We ran LDA on the (11-20) facet of ordered In0.5Ga0.25Al0.25N (space group P3m1) (6.7-Å-thick slab) and found that its calculated electronic band gap is 0.95 eV. When KSn2SiP3 (space group Pmc21) is calculated with PBE0@PBE, the calculated electronic band gap is 2.32 eV.